Calculated properties

- Ba2Ge5N8 [Pmn21], hole carriers: r2SCAN + SOC Seebeck coefficient at 600 K (doping 1e+18 per cm³) 739 μV/K, Seebeck coefficient at 600 K (doping 1e+19 per cm³) 541 μV/K, Seebeck coefficient at 600 K (doping 1e+20 per cm³) 342 μV/K, Seebeck coefficient at 600 K (doping 1e+21 per cm³) 139 μV/K
- PtGa [P213], free carriers (electrons): r2SCAN + SOC (remark: The undoped crystal's own electrons and holes change the coefficient by 10 μV/K or more up to 10²¹ per cm³ at 300 K, up to 10²¹ at 600 K and up to 10²¹ at 900 K, and the second set's often at heavier doping and lower temperature too. Those values, of which some even have their sign reversed, hang on the overlap, and on giving electrons and holes the same relaxation time. HSE06 gives these bands no gap) Seebeck coefficient at 600 K (doping 1e+18 per cm³) 30 μV/K, Seebeck coefficient at 600 K (doping 1e+19 per cm³) 30 μV/K, Seebeck coefficient at 600 K (doping 1e+20 per cm³) 29 μV/K, Seebeck coefficient at 600 K (doping 1e+21 per cm³) 20 μV/K
- BaSrYNbO6 [P-1], free carriers (electrons): r2SCAN + SOC Seebeck coefficient at 600 K (doping 1e+18 per cm³) -721 μV/K, Seebeck coefficient at 600 K (doping 1e+19 per cm³) -523 μV/K, Seebeck coefficient at 600 K (doping 1e+20 per cm³) -327 μV/K, Seebeck coefficient at 600 K (doping 1e+21 per cm³) -146 μV/K
- Ag2GeSe2S [Cmc21], hole carriers: HSE06 + SOC Seebeck coefficient at 600 K (doping 1e+18 per cm³) 607 μV/K, Seebeck coefficient at 600 K (doping 1e+19 per cm³) 410 μV/K, Seebeck coefficient at 600 K (doping 1e+20 per cm³) 220 μV/K, Seebeck coefficient at 600 K (doping 1e+21 per cm³) 99 μV/K
- RbScS2 [R-3m], free carriers (electrons): r2SCAN + SOC Seebeck coefficient at 600 K (doping 1e+18 per cm³) -663 μV/K, Seebeck coefficient at 600 K (doping 1e+19 per cm³) -465 μV/K, Seebeck coefficient at 600 K (doping 1e+20 per cm³) -271 μV/K, Seebeck coefficient at 600 K (doping 1e+21 per cm³) -108 μV/K
- HgInPSe [R3m], holes: r2SCAN + SOC (remark: The undoped crystal's own electrons and holes change the coefficient by 10 μV/K or more up to 10¹⁸ per cm³ at 300 K, up to 10¹⁹ at 600 K and up to 10¹⁹ at 900 K, and the second set's often at heavier doping and lower temperature too. Those values, of which some even have their sign reversed, hang on the gap, and on giving electrons and holes the same relaxation time. r2SCAN usually makes a gap too narrow. HSE06 gives these bands a gap of 0.55 eV) Seebeck coefficient at 600 K (doping 1e+18 per cm³) -56 μV/K, Seebeck coefficient at 600 K (doping 1e+19 per cm³) 329 μV/K, Seebeck coefficient at 600 K (doping 1e+20 per cm³) 206 μV/K, Seebeck coefficient at 600 K (doping 1e+21 per cm³) 83 μV/K
- Ca2MgSi2O7 (dicalcium magnesium disilicate) [P-421m], free carriers (electrons): HSE06 + SOC Seebeck coefficient at 600 K (doping 1e+18 per cm³) -490 μV/K, Seebeck coefficient at 600 K (doping 1e+19 per cm³) -294 μV/K, Seebeck coefficient at 600 K (doping 1e+20 per cm³) -121 μV/K
- half-Heusler LiInSn [F-43m], holes: r2SCAN + SOC (remark: The undoped crystal's own electrons and holes change the coefficient by 10 μV/K or more up to 10²⁰ per cm³ at 300 K, up to 10²⁰ at 600 K and up to 10²⁰ at 900 K, and the second set's often at heavier doping and lower temperature too. Those values, of which some even have their sign reversed, hang on the overlap, and on giving electrons and holes the same relaxation time. r2SCAN can close a real gap. HSE06 gives these bands no gap) Seebeck coefficient at 600 K (doping 1e+18 per cm³) -30 μV/K, Seebeck coefficient at 600 K (doping 1e+19 per cm³) -27 μV/K, Seebeck coefficient at 600 K (doping 1e+20 per cm³) 2 μV/K, Seebeck coefficient at 600 K (doping 1e+21 per cm³) 39 μV/K
- Sn(PF6)F [P1], hole carriers: HSE06 + SOC (remark: The holes are so heavy that they may hop rather than move in bands, which the calculation assumes) Seebeck coefficient at 600 K (doping 1e+18 per cm³) 765 μV/K, Seebeck coefficient at 600 K (doping 1e+19 per cm³) 566 μV/K, Seebeck coefficient at 600 K (doping 1e+20 per cm³) 368 μV/K, Seebeck coefficient at 600 K (doping 1e+21 per cm³) 172 μV/K
- kilchoanite (tricalcium disilicate), free carriers (electrons): r2SCAN + SOC Seebeck coefficient at 600 K (doping 1e+18 per cm³) -500 μV/K, Seebeck coefficient at 600 K (doping 1e+19 per cm³) -304 μV/K, Seebeck coefficient at 600 K (doping 1e+20 per cm³) -129 μV/K
- hexagonal Ge2Sb2Te5 [P-3m1], holes: r2SCAN + SOC (remark: The undoped crystal's own electrons and holes change the coefficient by 10 μV/K or more up to 10¹⁹ per cm³ at 300 K, up to 10²⁰ at 600 K and up to 10²⁰ at 900 K, and the second set's often at heavier doping and lower temperature too. Those values, of which some even have their sign reversed, hang on the gap, and on giving electrons and holes the same relaxation time. r2SCAN usually makes a gap too narrow. HSE06 gives these bands a gap of 0.09 eV) Seebeck coefficient at 600 K (doping 1e+18 per cm³) 19 μV/K, Seebeck coefficient at 600 K (doping 1e+19 per cm³) 33 μV/K, Seebeck coefficient at 600 K (doping 1e+20 per cm³) 89 μV/K, Seebeck coefficient at 600 K (doping 1e+21 per cm³) 20 μV/K
- Li2BaMg2Ge2 [R-3m], free carriers (electrons): HSE06 + SOC Seebeck coefficient at 600 K (doping 1e+18 per cm³) -50 μV/K, Seebeck coefficient at 600 K (doping 1e+19 per cm³) -59 μV/K, Seebeck coefficient at 600 K (doping 1e+20 per cm³) -109 μV/K, Seebeck coefficient at 600 K (doping 1e+21 per cm³) -54 μV/K
- HgCdS2 [R3m], electrons: HSE06 + SOC Seebeck coefficient at 600 K (doping 1e+18 per cm³) -307 μV/K, Seebeck coefficient at 600 K (doping 1e+19 per cm³) -135 μV/K, Seebeck coefficient at 600 K (doping 1e+20 per cm³) -43 μV/K
- BiInF6 [R-3], holes: r2SCAN + SOC Seebeck coefficient at 600 K (doping 1e+18 per cm³) 764 μV/K, Seebeck coefficient at 600 K (doping 1e+19 per cm³) 566 μV/K, Seebeck coefficient at 600 K (doping 1e+20 per cm³) 368 μV/K, Seebeck coefficient at 600 K (doping 1e+21 per cm³) 172 μV/K
- InB5O8(OH)2 [C2], holes: r2SCAN + SOC (remark: The holes are so heavy that they may hop rather than move in bands, which the calculation assumes) Seebeck coefficient at 600 K (doping 1e+18 per cm³) 835 μV/K, Seebeck coefficient at 600 K (doping 1e+19 per cm³) 637 μV/K, Seebeck coefficient at 600 K (doping 1e+20 per cm³) 438 μV/K, Seebeck coefficient at 600 K (doping 1e+21 per cm³) 239 μV/K
- monoclinic rubidium tantalate [C2/m], hole carriers: r2SCAN + SOC (remark: The holes are so heavy that they may hop rather than move in bands, which the calculation assumes) Seebeck coefficient at 600 K (doping 1e+18 per cm³) 780 μV/K, Seebeck coefficient at 600 K (doping 1e+19 per cm³) 582 μV/K, Seebeck coefficient at 600 K (doping 1e+20 per cm³) 384 μV/K, Seebeck coefficient at 600 K (doping 1e+21 per cm³) 184 μV/K
- AgIn2AsS2 [I-4m2], free carriers (electrons): r2SCAN + SOC (remark: The undoped crystal's own electrons and holes change the coefficient by 10 μV/K or more up to 10¹⁸ per cm³ at 600 K and up to 10¹⁹ at 900 K, and the second set's often at heavier doping and lower temperature too. Those values hang on the gap, and on giving electrons and holes the same relaxation time. r2SCAN usually makes a gap too narrow. HSE06 gives these bands a gap of 0.77 eV) Seebeck coefficient at 600 K (doping 1e+18 per cm³) -188 μV/K, Seebeck coefficient at 600 K (doping 1e+19 per cm³) -112 μV/K
- Ba3Si2B6O16 [P-1], free carriers (electrons): HSE06 + SOC Seebeck coefficient at 600 K (doping 1e+18 per cm³) -516 μV/K, Seebeck coefficient at 600 K (doping 1e+19 per cm³) -320 μV/K, Seebeck coefficient at 600 K (doping 1e+20 per cm³) -141 μV/K, Seebeck coefficient at 600 K (doping 1e+21 per cm³) -41 μV/K
- Ca3AlAs3 [Pnma], holes: r2SCAN + SOC (remark: The undoped crystal's own electrons and holes change the coefficient by 10 μV/K or more up to 10¹⁸ per cm³ at 900 K, and the second set's often at heavier doping and lower temperature too. Those values hang on the gap, and on giving electrons and holes the same relaxation time. r2SCAN usually makes a gap too narrow. HSE06 gives these bands a gap of 1.26 eV) Seebeck coefficient at 600 K (doping 1e+18 per cm³) 559 μV/K, Seebeck coefficient at 600 K (doping 1e+19 per cm³) 364 μV/K, Seebeck coefficient at 600 K (doping 1e+20 per cm³) 189 μV/K, Seebeck coefficient at 600 K (doping 1e+21 per cm³) 71 μV/K
- B20 rhodium monogermanide, hole carriers: HSE06 + SOC Seebeck coefficient at 600 K (doping 1e+18 per cm³) 31 μV/K, Seebeck coefficient at 600 K (doping 1e+19 per cm³) 32 μV/K, Seebeck coefficient at 600 K (doping 1e+20 per cm³) 36 μV/K, Seebeck coefficient at 600 K (doping 1e+21 per cm³) 60 μV/K
- Nd2BiN [P4/nmm], electrons: r2SCAN + SOC (remark: The undoped crystal's own electrons and holes change the coefficient by 10 μV/K or more up to 10²⁰ per cm³ at 300 K, up to 10²⁰ at 600 K and up to 10²¹ at 900 K, and the second set's often at heavier doping and lower temperature too. Those values, of which some even have their sign reversed, hang on the overlap, and on giving electrons and holes the same relaxation time. r2SCAN can close a real gap. In the DFT code and without spin-orbit coupling, HSE06 gives these bands no gap) Seebeck coefficient at 600 K (doping 1e+18 per cm³) 3 μV/K, Seebeck coefficient at 600 K (doping 1e+19 per cm³) 2 μV/K, Seebeck coefficient at 600 K (doping 1e+20 per cm³) -8 μV/K, Seebeck coefficient at 600 K (doping 1e+21 per cm³) -55 μV/K
- AgZn2GaSe4 [I-42m], hole carriers: r2SCAN + SOC Seebeck coefficient at 600 K (doping 1e+18 per cm³) 641 μV/K, Seebeck coefficient at 600 K (doping 1e+19 per cm³) 444 μV/K, Seebeck coefficient at 600 K (doping 1e+20 per cm³) 257 μV/K, Seebeck coefficient at 600 K (doping 1e+21 per cm³) 117 μV/K
- AgCuIn2Te2Se2 [C2], electrons: HSE06 + SOC Seebeck coefficient at 600 K (doping 1e+18 per cm³) -274 μV/K, Seebeck coefficient at 600 K (doping 1e+19 per cm³) -115 μV/K
- CdO (cadmium monoxide) [P3m1], hole carriers: r2SCAN + SOC (remark: The undoped crystal's own electrons and holes change the coefficient by 10 μV/K or more up to 10¹⁹ per cm³ at 300 K, up to 10²⁰ at 600 K and up to 10²⁰ at 900 K, and the second set's often at heavier doping and lower temperature too. Those values, of which some even have their sign reversed, hang on the gap, and on giving electrons and holes the same relaxation time. r2SCAN usually makes a gap too narrow. HSE06 gives these bands a gap of 1.04 eV) Seebeck coefficient at 600 K (doping 1e+18 per cm³) -113 μV/K, Seebeck coefficient at 600 K (doping 1e+19 per cm³) -65 μV/K, Seebeck coefficient at 600 K (doping 1e+20 per cm³) 268 μV/K, Seebeck coefficient at 600 K (doping 1e+21 per cm³) 160 μV/K